Calculated properties

compound; case; method; remark; s contribution to the local spin moment in the PAW sphere [electrons]; p component of the local spin magnetization in the PAW sphere [electrons]
low-density amorphous InGaZnO4 (4.75 g/cm³); "O atom (neighbours Ga at 1.83 Å (which has 3 O), Ga at 1.85 Å (4 O), In at 2.46 Å (5 O); 2.86 Å from the defect) at an O vacancy (charge +1; the missing O was bonded to 2 In, 1 Ga and 1 Zn; nearest metals Ga at 2.1 Å, In at 2.1 Å, Zn at 2.6 Å, In at 2.6 Å and Zn at 3.5 Å)"; r²SCAN; "a learned potential made the glass; this form is never the stable one in HSE06"; 0.007; 0.080